First-principles data

Formula; Space group; Functional; Remark; Energy of mixing from LuNbSe4 and LuTaSe4 in the C2/c structure [meV/atom]
ordered LuTa0.5Nb0.5Se4; #5; LDA; doubtful: it includes the strain energy of another functional's geometry; -0.169